Calculated properties

NbTi2C2 in #15, isolated H solute atom
functional: r2SCAN meta-GGA
enthalpy of solution of H substituting for C: -0.30 eV
solution energy of H on the C site at saturation: 0.60 eV
H_C defect relaxation volume ΔV_rel: -2.7 Å³